chalcopyrite ZnSiP2 (space group I-42d) by PET-MAD-S 1.6+D3(BJ) (machine-learned potential) → mean κ_lat (T = 300 K) 28.13 W/m·K, κ_L (⊥ c, 300 K) 27.41 W/m·K, lattice thermal conductivity in the c direction at room temperature 29.56 W/m·K, mean κ_lat of the monoisotopic crystal at room temperature 29.28 W/m·K
TaV2MoO6 (space group R3), at 5 GPa by PBEsol+DMFT → computed band gap 0.23 eV
AlInB2PAs3 (space group Cm) by MACE-MPA-0+D3(BJ) (machine-learned potential) → bulk elastic modulus 79 GPa
TaNbCo6Al4 (space group I4/mmm), (001)-plane biaxial strain: -0.75% by MACE-MPA-0 (machine-learned potential) → lowest zone-center optical phonon frequency (negative if imaginary) 93.00 cm-1